Simulation summary

BaZrN2 (001) deposited on CaCl2 (010) was studied in r2SCAN+rVV10 with HSE06 band edges, where its VBM of the film relative to the substrate equals 5.49 eV and its CBM of the film relative to the substrate equals 0.426 eV.